compound & case & method & Pd–Ge nearest-neighbour bond length for charge +2 [angstrom] & Pd–Ge nearest-neighbour bond length for charge +1 [angstrom] & Pd–Ge nearest-neighbour bond length for charge 0 [angstrom] \\
\hline
orthorhombic GeSe & interstitial Pd atom & HSE & 2.37 & 2.39 & 2.40 \\